At the r2SCAN meta-GGA level, Sr2CdUO6 (space group P21/c) shows a minimum U–O interatomic distance of 2.08 Å, a minimum Cd–O interatomic distance of 2.30 Å and a minimum Sr–O interatomic distance of 2.50 Å. At the r2SCAN+rVV10 level, HfNbTe4 (hafnium niobium telluride) (space group P-3m1) shows a minimum Nb–Te interatomic distance of 2.83 Å and a minimum Hf–Te interatomic distance of 2.86 Å. According to r2SCAN+rVV10, Cs4H2S (space group I-42d) has a minimum Cs–H interatomic distance of 3.19 Å and a minimum Cs–S interatomic distance of 3.32 Å. According to r2SCAN meta-GGA, FeCo6Pt (space group C2/m) has a minimum Co–Co interatomic distance of 2.47 Å, a minimum Fe–Co interatomic distance of 2.48 Å and a minimum Co–Pt interatomic distance of 2.56 Å.